Calculated properties

The reaction Si-N + NH3 → Si-NH2 + H-N of one molecule with one Si-N bond in Si40O40N18C10H14 model of amorphous SiOCN with 11 at.% hydrogen (one representative scissile bond of 1.77 Å making angles of 119° and 122° at N, first shells: 1 O and 3 N around the attacked Si, 3 Si around the leaving N) was studied in r²SCAN+rVV10 (remark: the glass is a bond-switching model; the highest of 2 saddles), where its ΔE_ZPE at the TS (vs. free gas + empty glass) equals 0.02 eV.
Within r²SCAN+rVV10, the reaction Si-N + HF → Si-F + H-N of one molecule with one Si-N bond in hydrogenated amorphous silicon carbonitride (SiCN:H) with 39% H (modelled as Si36N22C28H54) (at one 1.73 Å bond picked as typical, with the attacked Si bonded to 1 H and 3 N, and the leaving N to 3 Si at angles of 100° and 131° to the bond) (remark: the glass is a bond-switching model; the attacked bond doesn't fully break; a higher saddle may lie on the way) is found to have a ΔE_ZPE at the TS (vs. free gas + empty glass) of 0.05 eV.